Calculated properties

## amorphous indium tin zinc oxide (In:Sn:Zn = 4:1:1 in atomic ratio) with interstitial hydrogen, 150-atom sample no. 2
DFT (r2SCAN) results
remark: a learned potential made the glass; the activation energy is too high, to judge by measurements on In-Ga-Zn oxides
percolation barrier for migration, referenced to the deepest site, charge +1: 1.14 eV

## interstitial H in amorphous InGaZnO4 of low density (5.53 g/cm³), 168-atom sample no. 4
HISS results
remark: a learned potential made the glass; the activation energy is too high, to judge by measurements; corrected for the glass's own relaxation
percolation barrier for migration, referenced to the deepest site, charge +1: 1.65 eV

## interstitial hydrogen in amorphous indium tin oxide (In:Sn = 5:1), mean over samples
HSE06 (relaxed in HSE06) results
remark: a learned potential made the glass; the activation energy is too high, to judge by measurements on In-Ga-Zn oxides
percolation barrier for migration, referenced to the deepest site, charge +1: 1.40 eV

## amorphous indium tin zinc oxide (In:Sn:Zn = 3:1:2 in atomic ratio) with interstitial hydrogen, mean over samples
DD-PBE0 results
remark: a learned potential made the glass; the activation energy is too high, to judge by measurements on In-Ga-Zn oxides
percolation barrier for migration, referenced to the deepest site, charge +1: 1.19 eV

## interstitial H in amorphous In-Hf oxide (In:Hf = 5:1), 155-atom sample no. 2
DD-PBE0 results
remark: a learned potential made the glass; the activation energy is too high, to judge by measurements on In-Ga-Zn oxides
percolation barrier for migration, referenced to the deepest site, charge +1: 1.25 eV